{"compound": "Mg₄Au₂Ge", "space_group": "R-3m", "method": "r²SCAN", "CIE L*": 88, "redness (a*)": -2, "CIELAB b* (+ yellow, − blue)": -4, "CIE 1976 a,b chroma": 4}